First-principles data

Task: estimate the ωB97M-V//ωB97X-D3(BJ) result for the gas-phase dissociation Mg(OMe)2⁻ → Mg(OMe)⁻ + OCH3 (remark: not checked against measurements).
Answer: dissociation energy (T = 0 K) 3.03 eV

Task: estimate the ωB97M-V//ωB97X-D3(BJ) result for the gas-phase dissociation SnMe(OH)2⁺ → Sn(OH)2 + CH3⁺ (remark: not checked against measurements).
Answer: dissociation energy (T = 0 K) 3.31 eV

Task: estimate the ωB97M-V//ωB97X-D3(BJ) result for the gas-phase dissociation SiCpH⁻ (rearranged) → SiCp + H⁻ (remark: not checked against measurements).
Answer: dissociation energy (T = 0 K) 2.80 eV

Q: What does ωB97M-V//ωB97X-D3(BJ) give for loss of NO from gas-phase Ir(CO)2(NO)⁺ to form Ir(CO)2⁺ (remark: not checked against measurements; unsure, as CCSD(T) disagrees; a ground state's spin is unsure)?
A: The dissociation energy (T = 0 K) is 1.80 eV.